Computed values

* monoclinic In$_{3}$Sc$_{4}$YN$_{8}$ in Pm, no. 6, C atom occupying a N lattice site (site 5 of 8), 1/16 substitution: optB88-vdW (remark: doubtful: it includes the strain energy of another functional's geometry) substitution energy 3.8 eV
* ZrPtSe2Te2 in P-3m1, neutral Te vacancy, 24-atom cell, from the pure elements: PET-OMat-S (machine-learned potential) (remark: doubtful: it includes the strain energy of another functional's geometry) formation energy 1.4 eV
* monoclinic Mo$_{5}$Ti$_{5}$Ge$_{3}$Si$_{3}$ in Cm, no. 8, Hf atom occupying a Ti lattice site (next to 2 Ge, 2 Mo, 3 Si and 4 Ti), 1/10 substitution: MACE-MPA-0 (machine-learned potential) substitution energy 0.1 eV
* cubic CuTeSe in P2$_{1}$3, no. 198: HSE06 hybrid DFT density of states within about 0.4 eV of the Fermi level 0.508 states/eV per atom